Simulation summary

Crystal, Space group, System, Functional, Total magnetic moment difference (cell with one vacancy minus perfect cell) [Bohr magnetons]
Sr₃Ir₂O₇, P2/c, neutral V_O center, DFT (r2SCAN), 0.00
SrCaYBiO₆, P2₁, neutral V_Bi center, DFT (r2SCAN), 1
BaGaN, Cmcm, neutral V_N center, DFT (r2SCAN), 0.00
brannerite-type ZnV2O6, C2/m, neutral V vacancy, r2SCAN+U, 1